Computed values

At the SCAN level, CaFe2OS2 (#59) shows a D(E) averaged from about 0.4 eV below to about 0.4 eV above E_F of 0.339 states/eV per atom, an electron spin polarization in an energy window around E_F of -57.46 % and a highest spin magnetic moment among all atomic sites of 3.419 Bohr magnetons. At the PBE level, brookite titania (#61) (+1.5% [010] uniaxial strain) shows a calculated direct band gap of 2.361 eV. As measured, unstrained TiO2 (brookite, Pbca) has a band gap of 3.2 eV.